Calculated properties

Ca2Y4SO7 [R3m] by r2SCAN → formation energy from the elements -3.44 eV/atom
LaNi2PC [#63] by AM05 (remark: doubtful: it includes the strain energy of another functional's geometry) → formation energy from the elements -0.47 eV/atom